Calculated properties

Task: estimate the HSE result for V_O with added F near the a-Al2O3/a-InGaZnO4 interface (depth in a-Al2O3 = 2.0 Å, relative to interface 2) (remark: one site in one model; not checked against measurements).
Answer: binding energy (positive if bound) relative to a free F atom (charge +1 before and after) 7.42 eV

Task: estimate the HISS result for V_O with added F near the a-SiO2/a-InGaZnO4 interface (depth in a-InGaZnO4 = 3.3 Å, relative to interface 1) (remark: one site in one model; includes a wider rearrangement of the stack; a lower structure may be missing; not checked against measurements).
Answer: binding energy (positive if bound) relative to a free F atom (Fermi level at the VBM of amorphous InGaZnO4) 1.67 eV and binding energy (positive if bound) relative to a free F atom (Fermi level at mid-gap of amorphous InGaZnO4) 3.45 eV

Q: What does r²SCAN give for an O vacancy with added F near the interface of amorphous HfO2 on amorphous InGa3Zn2O8 (6.3 Å into the amorphous InGa3Zn2O8 from interface 1) (remark: one site in one model; includes a wider rearrangement of the stack; not checked against measurements)?
A: The binding energy (positive if bound) relative to a free F atom (charge +1 before and after) is 6.57 eV and the binding energy (positive if bound) relative to a free F atom (Fermi level at the CBM of amorphous InGa3Zn2O8) is 5.45 eV.

Q: What does HISS give for a Si dangling bond (backed by three Si) with added F near the interface of SiO2 on Si(001) (model 3) (0.9 angstroms inside the silicon from interface 2) (remark: one site in one model; the site was built around H, so may be tight; a lower structure may be missing; not checked against measurements)?
A: The binding energy (positive if bound) relative to a free F atom (charge 0 before and after) is 5.61 eV, the binding energy (positive if bound) relative to a free F atom (Fermi level at the VBM of Si) is 5.61 eV, the binding energy (positive if bound) relative to a free F atom (Fermi level at mid-gap of Si) is 5.61 eV and the binding energy (positive if bound) relative to a free F atom (Fermi level at the CBM of Si) is 5.48 eV.

Task: estimate the HSE result for a Ga dangling bond (backed by two As and one O) with added F near the interface of Al2O3 on cation-terminated In0.5Ga0.5As(001) (0.3 Å into the In0.5Ga0.5As from interface 2, the lower cation-terminated (001) face of In0.5Ga0.5As against Al2O3) (remark: one site in one model; the site was built around H, so may be tight; a lower structure may be missing; the passivant also bonds to other atoms; not checked against measurements).
Answer: binding energy (positive if bound) relative to a free F atom (charge 0 before and after) 5.38 eV, binding energy (positive if bound) relative to a free F atom (Fermi level at the VBM of In0.5Ga0.5As) 4.21 eV, binding energy (positive if bound) relative to a free F atom (Fermi level at mid-gap of In0.5Ga0.5As) 4.46 eV and binding energy (positive if bound) relative to a free F atom (Fermi level at the CBM of In0.5Ga0.5As) 4.72 eV

Task: estimate the HISS result for V_O with added F near the a-HfO2/a-InGaZn4O7 interface (depth in a-InGaZn4O7 = 1.8 Å, relative to interface 1) (remark: one site in one model; a lower structure may be missing; not checked against measurements).
Answer: binding energy (positive if bound) relative to a free F atom (Fermi level at the VBM of amorphous InGaZn4O7) 1.48 eV, binding energy (positive if bound) relative to a free F atom (Fermi level at mid-gap of amorphous InGaZn4O7) 3.18 eV and binding energy (positive if bound) relative to a free F atom (Fermi level at the CBM of amorphous InGaZn4O7) 4.87 eV

Task: estimate the HISS result for V_O with added F near the a-HfO2/a-InGaZnO4 interface (depth in a-InGaZnO4 = 6.3 Å, relative to interface 1) (remark: one site in one model; includes a wider rearrangement of the stack; not checked against measurements).
Answer: binding energy (positive if bound) relative to a free F atom (Fermi level at the CBM of amorphous InGaZnO4) 4.61 eV

Q: What does HISS give for an O vacancy with added F near the interface of SiO2 on Si0.75Ge0.25(001) strained to Si (depth in a-SiO2 = 1.8 Å, relative to interface 1) (remark: one site in one model; its depth differs with its charge; not checked against measurements)?
A: The binding energy (positive if bound) relative to a free F atom (Fermi level at the VBM of Si0.75Ge0.25) is 5.28 eV and the binding energy (positive if bound) relative to a free F atom (Fermi level at mid-gap of Si0.75Ge0.25) is 4.69 eV.

Q: What does r²SCAN give for V_O with added F near the a-Al2O3/a-InGaZn4O7 interface (depth in a-InGaZn4O7 = 1.0 Å, relative to interface 1) (remark: one site in one model; a lower structure may be missing; not checked against measurements)?
A: The binding energy (positive if bound) relative to a free F atom (Fermi level at the VBM of amorphous InGaZn4O7) is 4.25 eV, the binding energy (positive if bound) relative to a free F atom (Fermi level at mid-gap of amorphous InGaZn4O7) is 4.91 eV and the binding energy (positive if bound) relative to a free F atom (Fermi level at the CBM of amorphous InGaZn4O7) is 5.57 eV.

Task: estimate the HISS result for V_O with added F near the a-Al2O3/a-In3GaZn2O8 interface (depth in a-Al2O3 = 5.2 Å, relative to interface 1) (remark: one site in one model; not checked against measurements).
Answer: binding energy (positive if bound) relative to a free F atom (charge +1 before and after) 7.43 eV